DFT results

1. BaScNi2Si2 [P4mm]: PBEsol (remark: without LO-TO splitting) highest phonon wavenumber at q = 0 (without LO–TO splitting) 344 cm⁻¹
2. Al₄CuAg₂Ir [P3m1]: PET-MAD-S 1.6 (machine-learned potential) (remark: without LO-TO splitting) highest phonon wavenumber at q = 0 (without LO–TO splitting) 367 cm⁻¹
3. In3Ga2AsSb4 [R3m], on the lattice of In3Al2AsSb4: PBEsol (remark: without LO-TO splitting) highest phonon wavenumber at q = 0 (without LO–TO splitting) 234 cm⁻¹
4. CaCdGa3 [I-4m2]: BEEF-vdW (remark: without LO-TO splitting) highest phonon wavenumber at q = 0 (without LO–TO splitting) 228 cm⁻¹